First-principles data

Formula  System  Method  Remark  Result
CH₂CHCH on Rh(211)  -  rev-vdW-DF2  this method missed its lab check  formation energy (reference species: CH₄(g), H₂(g)) 2.07 eV
chlorine substituting for oxygen in amorphous indium zinc oxide with In:Zn = 1:1  n-type limit (E_F at the CBM), chemical potentials set by ½Cl₂ and ½O₂, original first shell of the O site: Zn at 1.93 Å, In at 2.11, 2.13 and 2.62 Å  HSE06 hybrid DFT  a learned potential made the glass; not checked against measurements; one site in one model; includes a lasting rearrangement of the glass  energy of formation for charge state +1 0.62 eV